Calculated properties

Crystal; Space group; Case; Functional; Result
HfB₁₂; Fm-3m, cubic; -; PBE; density of states N(E) averaged over approximately EF ± 0.4 eV 0.097 states/eV per atom
Nb₂CN; P4/mmm, tetragonal; -; vdW-DF; density of states N(E) averaged over approximately EF ± 0.4 eV 0.438 states/eV per atom
NiCo2S4; Fd-3m; -; PBEsol; density of states N(E) averaged over approximately EF ± 0.4 eV 0.522 states/eV per atom
In₃Al₃N₄P₂; Cm, monoclinic; on the lattice of Ga3Al3N4P2; vdW-DF-C09; density of states N(E) averaged over approximately EF ± 0.4 eV 0.064 states/eV per atom
WTiO₄; Pmmm, orthorhombic; -; r2SCAN; density of states N(E) averaged over approximately EF ± 0.4 eV 0.445 states/eV per atom
V₂TaNbO₈; Pm, monoclinic; spins ferromagnetic; vdW-DF-C09; "density of states N(E) averaged over approximately EF ± 0.4 eV 0.432 states/eV per atom; spin polarization near EF 61.94 %; max. atomic spin moment ms 1.501 μB"
CuInIr₄O₈; F-43m, cubic; -; LDA; density of states N(E) averaged over approximately EF ± 0.4 eV 0.329 states/eV per atom
Mn₅B₂Si; I4/mcm, tetragonal; -; LAK; "density of states N(E) averaged over approximately EF ± 0.4 eV 0.451 states/eV per atom; spin polarization near EF 27.45 %; max. atomic spin moment ms 2.778 μB"